Simulation summary

Calculations on the gas-phase reaction GeCl3(OiPr) → GeCl2(OiPr) + Cl with ωB97M-V//PBE0-D3(BJ) yield an enthalpy of bond dissociation at 298 K of 377.2 kJ mol⁻¹, a reaction Gibbs energy, ΔrG, at T = 298 K and p = 1 bar of 333 kJ mol⁻¹, a reaction Gibbs energy, ΔrG, at T = 500 K and p = 1 bar of 303 kJ mol⁻¹ and a reaction Gibbs energy, ΔrG, at T = 700 K and p = 1 bar of 273 kJ mol⁻¹. Calculations on the gas-phase reaction Si(OMe)3(O2CH) → Si(OMe)3 + O2CH with ωB97M(2)//PBE0-D3(BJ) (remark: not checked against measurements) yield an enthalpy of bond dissociation at 298 K of 535.9 kJ mol⁻¹. With ωB97M-V//PBE0-D3(BJ), we obtain for the gas-phase reaction NbCl5(NH3) → NbCl5 + NH3 (remark: not checked against measurements) an enthalpy of bond dissociation at 298 K of 107.3 kJ mol⁻¹, a reaction Gibbs energy, ΔrG, at T = 298 K and p = 1 bar of 73 kJ mol⁻¹, a reaction Gibbs energy, ΔrG, at T = 500 K and p = 1 bar of 49 kJ mol⁻¹ and a reaction Gibbs energy, ΔrG, at T = 700 K and p = 1 bar of 26 kJ mol⁻¹. With r²SCAN-D4//PBE0-D3(BJ), we obtain for the gas-phase reaction NbOF3 → NbOF2 + F (remark: not checked against measurements) an enthalpy of bond dissociation at 298 K of 612.4 kJ mol⁻¹. Calculations on the gas-phase reaction InCl2(iPr-amd) → InCl2 + iPr-amd (iPr-amd: N,N'-diisopropylacetamidinato) with PBE0-D3(BJ) (remark: not checked against measurements) yield an enthalpy of bond dissociation at 298 K of 339.8 kJ mol⁻¹ and a ΔS of reaction at T = 298 K and p = 1 bar of 198 J/(mol K). Calculations on the gas-phase reaction Ti(NMe2)3(OMe) → Ti(NMe2)2(OMe) + NMe2 with PBE0-D3(BJ) (remark: not checked against measurements) yield an enthalpy of bond dissociation at 298 K of 305.9 kJ mol⁻¹ and a ΔS of reaction at T = 298 K and p = 1 bar of 193 J/(mol K). With ωB97M-V//PBE0-D3(BJ), we obtain for the gas-phase reaction ZrCp(NMe2)3 → ZrCp(NMe2)2 + NMe2 (remark: not checked against measurements) an enthalpy of bond dissociation at 298 K of 346.3 kJ mol⁻¹, a reaction Gibbs energy, ΔrG, at T = 298 K and p = 1 bar of 287 kJ mol⁻¹, a reaction Gibbs energy, ΔrG, at T = 500 K and p = 1 bar of 246 kJ mol⁻¹ and a reaction Gibbs energy, ΔrG, at T = 700 K and p = 1 bar of 207 kJ mol⁻¹. Calculations on the gas-phase reaction In(SiH3)3 → In(SiH3)2 + SiH3 with ωB97M(2)//PBE0-D3(BJ) (remark: not checked against measurements) yield an enthalpy of bond dissociation at 298 K of 256.9 kJ mol⁻¹. With PBE0-D3(BJ), we obtain for the gas-phase reaction SiH3(vinyl) → SiH3 + vinyl (remark: not checked against measurements) an enthalpy of bond dissociation at 298 K of 386.9 kJ mol⁻¹ and a ΔS of reaction at T = 298 K and p = 1 bar of 165 J/(mol K). Calculations on the gas-phase reaction GaI → Ga + I with r²SCAN-D4//PBE0-D3(BJ) (remark: not checked against measurements; spin-orbit coupling is treated only roughly) yield an enthalpy of bond dissociation at 298 K of 334.1 kJ mol⁻¹. Calculations on the gas-phase reaction Ca(acnac)2 → Ca(acnac) + acnac (acnac: 4-methylamino-3-penten-2-onato) with PBE0-D3(BJ) (remark: not checked against measurements) yield an enthalpy of bond dissociation at 298 K of 453.3 kJ mol⁻¹ and a ΔS of reaction at T = 298 K and p = 1 bar of 200 J/(mol K). Calculations on the gas-phase reaction AlEt3(AsH3) → AlEt3 + AsH3 with ωB97M-V//PBE0-D3(BJ) (remark: this method missed its lab check) yield an enthalpy of bond dissociation at 298 K of 35.3 kJ mol⁻¹, a reaction Gibbs energy, ΔrG, at T = 298 K and p = 1 bar of -6 kJ mol⁻¹, a reaction Gibbs energy, ΔrG, at T = 500 K and p = 1 bar of -36 kJ mol⁻¹ and a reaction Gibbs energy, ΔrG, at T = 700 K and p = 1 bar of -65 kJ mol⁻¹. Calculations on the gas-phase reaction Mo(OiPr)5 → Mo(OiPr)4 + OiPr with r²SCAN-D4//PBE0-D3(BJ) (remark: not checked against measurements; a ground state's spin is unsure) yield an enthalpy of bond dissociation at 298 K of 319.2 kJ mol⁻¹. Calculations on the gas-phase reaction Mg(acac)2(CO) → Mg(acac)2 + CO (acac: acetylacetonato) with PBE0-D3(BJ) (remark: not checked against measurements; a ligand is only loosely held) yield an enthalpy of bond dissociation at 298 K of 9.4 kJ mol⁻¹ and a ΔS of reaction at T = 298 K and p = 1 bar of 110 J/(mol K). Calculations on the gas-phase reaction SiH3(hmds) → SiH3 + hmds (hmds: bis(trimethylsilyl)amido) with ωB97M-V//PBE0-D3(BJ) (remark: not checked against measurements) yield an enthalpy of bond dissociation at 298 K of 454.3 kJ mol⁻¹, a reaction Gibbs energy, ΔrG, at T = 298 K and p = 1 bar of 398 kJ mol⁻¹, a reaction Gibbs energy, ΔrG, at T = 500 K and p = 1 bar of 360 kJ mol⁻¹ and a reaction Gibbs energy, ΔrG, at T = 700 K and p = 1 bar of 322 kJ mol⁻¹. With CCSD(T)//PBE0-D3(BJ), we obtain for the gas-phase reaction IrCp(CO)(OH2) → IrCp(OH2) + CO (remark: not checked against measurements) an enthalpy of bond dissociation at 298 K of 272.2 kJ mol⁻¹. With ωB97M(2)//PBE0-D3(BJ), we obtain for the gas-phase reaction YCl2(NEtMe) → YCl2 + NEtMe (remark: not checked against measurements) an enthalpy of bond dissociation at 298 K of 366.1 kJ mol⁻¹. Calculations on the gas-phase reaction ZnH(OiPr) → Zn(OiPr) + H with CCSD(T)//PBE0-D3(BJ) yield an enthalpy of bond dissociation at 298 K of 346.1 kJ mol⁻¹. With ωB97M(2)//PBE0-D3(BJ), we obtain for the gas-phase reaction Bi(OtBu)3 → Bi(OtBu)2 + OtBu (remark: not checked against measurements) an enthalpy of bond dissociation at 298 K of 283.8 kJ mol⁻¹. Calculations on the gas-phase reaction Cu(acnac)2 → Cu(acnac) + acnac (acnac: 4-methylamino-3-penten-2-onato) with ωB97M(2)//PBE0-D3(BJ) (remark: not checked against measurements) yield an enthalpy of bond dissociation at 298 K of 256.0 kJ mol⁻¹. With r²SCAN-D4//PBE0-D3(BJ), we obtain for the gas-phase reaction ZnMe(SiCl3) → ZnMe + SiCl3 an enthalpy of bond dissociation at 298 K of 277.8 kJ mol⁻¹. Calculations on the gas-phase reaction TeMe(NH2) → TeMe + NH2 with ωB97M-V//PBE0-D3(BJ) (remark: not checked against measurements; spin-orbit coupling is treated only roughly) yield an enthalpy of bond dissociation at 298 K of 215.1 kJ mol⁻¹, a reaction Gibbs energy, ΔrG, at T = 298 K and p = 1 bar of 172 kJ mol⁻¹, a reaction Gibbs energy, ΔrG, at T = 500 K and p = 1 bar of 142 kJ mol⁻¹ and a reaction Gibbs energy, ΔrG, at T = 700 K and p = 1 bar of 113 kJ mol⁻¹. With ωB97M-V//PBE0-D3(BJ), we obtain for the gas-phase reaction SiCl2(NCMe) → SiCl2 + MeCN (NCMe: acetonitrile) (remark: not checked against measurements) an enthalpy of bond dissociation at 298 K of 36.9 kJ mol⁻¹, a reaction Gibbs energy, ΔrG, at T = 298 K and p = 1 bar of -3 kJ mol⁻¹, a reaction Gibbs energy, ΔrG, at T = 500 K and p = 1 bar of -33 kJ mol⁻¹ and a reaction Gibbs energy, ΔrG, at T = 700 K and p = 1 bar of -62 kJ mol⁻¹. Calculations on the gas-phase reaction NbF5(C2H4) → NbF5 + C2H4 with ωB97M-V//PBE0-D3(BJ) (remark: not checked against measurements) yield an enthalpy of bond dissociation at 298 K of 35.9 kJ mol⁻¹, a reaction Gibbs energy, ΔrG, at T = 298 K and p = 1 bar of -5 kJ mol⁻¹, a reaction Gibbs energy, ΔrG, at T = 500 K and p = 1 bar of -33 kJ mol⁻¹ and a reaction Gibbs energy, ΔrG, at T = 700 K and p = 1 bar of -60 kJ mol⁻¹. With PBE0-D3(BJ), we obtain for the gas-phase reaction MoF5(OMe) → MoF5 + OMe (remark: not checked against measurements) an enthalpy of bond dissociation at 298 K of 249.3 kJ mol⁻¹ and a ΔS of reaction at T = 298 K and p = 1 bar of 181 J/(mol K). With ωB97M-V//PBE0-D3(BJ), we obtain for the gas-phase reaction TaO(OEt)3 → TaO(OEt)2 + OEt (remark: not checked against measurements) an enthalpy of bond dissociation at 298 K of 471.1 kJ mol⁻¹, a reaction Gibbs energy, ΔrG, at T = 298 K and p = 1 bar of 414 kJ mol⁻¹, a reaction Gibbs energy, ΔrG, at T = 500 K and p = 1 bar of 374 kJ mol⁻¹ and a reaction Gibbs energy, ΔrG, at T = 700 K and p = 1 bar of 333 kJ mol⁻¹. With r²SCAN-D4//PBE0-D3(BJ), we obtain for the gas-phase reaction GaCl2(OtBu) → GaCl(OtBu) + Cl (remark: not checked against measurements) an enthalpy of bond dissociation at 298 K of 401.2 kJ mol⁻¹. Calculations on the gas-phase reaction BiH3 → BiH2 + H with PBE0-D3(BJ) (remark: not checked against measurements) yield an enthalpy of bond dissociation at 298 K of 238.8 kJ mol⁻¹ and a ΔS of reaction at T = 298 K and p = 1 bar of 116 J/(mol K). With ωB97M-V//PBE0-D3(BJ), we obtain for the gas-phase reaction ZrCl2(OH)2 → ZrCl2(OH) + OH (remark: not checked against measurements) an enthalpy of bond dissociation at 298 K of 523.2 kJ mol⁻¹, a reaction Gibbs energy, ΔrG, at T = 298 K and p = 1 bar of 480 kJ mol⁻¹, a reaction Gibbs energy, ΔrG, at T = 500 K and p = 1 bar of 451 kJ mol⁻¹ and a reaction Gibbs energy, ΔrG, at T = 700 K and p = 1 bar of 423 kJ mol⁻¹. With r²SCAN-D4//PBE0-D3(BJ), we obtain for the gas-phase reaction CrI3 → CrI2 + I an enthalpy of bond dissociation at 298 K of 183.8 kJ mol⁻¹. With PBE0-D3(BJ), we obtain for the gas-phase reaction In(hfac) → In + hfac (hfac: hexafluoroacetylacetonato) (remark: not checked against measurements; spin-orbit coupling is treated only roughly) an enthalpy of bond dissociation at 298 K of 405.7 kJ mol⁻¹ and a ΔS of reaction at T = 298 K and p = 1 bar of 143 J/(mol K). Calculations on the gas-phase reaction Fe(CO)4(py) → Fe(CO)3(py) + CO (py: pyridine) with CCSD(T)//PBE0-D3(BJ) (remark: a ground state's spin is unsure; a large T1 diagnostic) yield an enthalpy of bond dissociation at 298 K of 135.9 kJ mol⁻¹.